Simulation summary

## Y6PdAs2Se3 (C2/m)
DFT (r2SCAN) results
interband part of Im ε(ω) at a photon energy of 0.5 eV: 51
interband part of Im ε(ω) at a photon energy of 0.75 eV: 29
interband part of Im ε(ω) at a photon energy of 1 eV: 22
interband part of Im ε(ω) at a photon energy of 1.25 eV: 11
interband part of Im ε(ω) at a photon energy of 1.5 eV: 6.9
interband part of Im ε(ω) at a photon energy of 2 eV: 4.0

## Y2PtAg (P2_1/m)
DFT (r2SCAN) results
interband part of Im ε(ω) at a photon energy of 0.5 eV: 65
interband part of Im ε(ω) at a photon energy of 0.75 eV: 55
interband part of Im ε(ω) at a photon energy of 1 eV: 37
interband part of Im ε(ω) at a photon energy of 1.25 eV: 27
interband part of Im ε(ω) at a photon energy of 1.5 eV: 18
interband part of Im ε(ω) at a photon energy of 2 eV: 9.3

## Ti4InGeC2 (P-6m2)
DFT (r2SCAN) results
interband part of Im ε(ω) at a photon energy of 0.5 eV: 32
interband part of Im ε(ω) at a photon energy of 0.75 eV: 35
interband part of Im ε(ω) at a photon energy of 1 eV: 33
interband part of Im ε(ω) at a photon energy of 1.25 eV: 28
interband part of Im ε(ω) at a photon energy of 1.5 eV: 24
interband part of Im ε(ω) at a photon energy of 2 eV: 19

## BaLaAl2Ge2 (P-3m1)
DFT (r2SCAN) results
interband part of Im ε(ω) at a photon energy of 3 eV: 14
interband part of Im ε(ω) at a photon energy of 5 eV: 8.2

## Zn4InGa (F-43m)
DFT (r2SCAN) results
interband part of Im ε(ω) at a photon energy of 3 eV: 4.3
interband part of Im ε(ω) at a photon energy of 5 eV: 0.97

## Pd5Pt2In2 (C2/m)
DFT (r2SCAN) results
interband part of Im ε(ω) at a photon energy of 0.5 eV: 73
interband part of Im ε(ω) at a photon energy of 0.75 eV: 39
interband part of Im ε(ω) at a photon energy of 1 eV: 33
interband part of Im ε(ω) at a photon energy of 1.25 eV: 27
interband part of Im ε(ω) at a photon energy of 1.5 eV: 23
interband part of Im ε(ω) at a photon energy of 2 eV: 16

## YSc3Au2 (Pmc2_1)
DFT (r2SCAN) results
interband part of Im ε(ω) at a photon energy of 3 eV: 11
interband part of Im ε(ω) at a photon energy of 5 eV: 5.1

## Sr2Ga2Al (C2/m)
DFT (r2SCAN) results
interband part of Im ε(ω) at a photon energy of 0.5 eV: 33
interband part of Im ε(ω) at a photon energy of 0.75 eV: 30
interband part of Im ε(ω) at a photon energy of 1 eV: 24
interband part of Im ε(ω) at a photon energy of 1.25 eV: 18
interband part of Im ε(ω) at a photon energy of 1.5 eV: 19
interband part of Im ε(ω) at a photon energy of 2 eV: 13

## Y2CuGa2 (C2/m)
DFT (r2SCAN) results
interband part of Im ε(ω) at a photon energy of 0.5 eV: 47
interband part of Im ε(ω) at a photon energy of 0.75 eV: 45
interband part of Im ε(ω) at a photon energy of 1 eV: 37
interband part of Im ε(ω) at a photon energy of 1.25 eV: 29
interband part of Im ε(ω) at a photon energy of 1.5 eV: 21
interband part of Im ε(ω) at a photon energy of 2 eV: 12

## MnCoRhAl (F-43m)
DFT (r2SCAN) results
interband part of Im ε(ω) at a photon energy of 0.5 eV: 27
interband part of Im ε(ω) at a photon energy of 0.75 eV: 24
interband part of Im ε(ω) at a photon energy of 1 eV: 26
interband part of Im ε(ω) at a photon energy of 1.25 eV: 20
interband part of Im ε(ω) at a photon energy of 1.5 eV: 18
interband part of Im ε(ω) at a photon energy of 2 eV: 28

## SrPdPtIn (R3m)
DFT (r2SCAN) results
interband part of Im ε(ω) at a photon energy of 3 eV: 6.4
interband part of Im ε(ω) at a photon energy of 5 eV: 3.8

## Nb2V2Mo3 (C2/m)
DFT (r2SCAN) results
interband part of Im ε(ω) at a photon energy of 0.5 eV: 148
interband part of Im ε(ω) at a photon energy of 0.75 eV: 76
interband part of Im ε(ω) at a photon energy of 1 eV: 46
interband part of Im ε(ω) at a photon energy of 1.25 eV: 36
interband part of Im ε(ω) at a photon energy of 1.5 eV: 33
interband part of Im ε(ω) at a photon energy of 2 eV: 29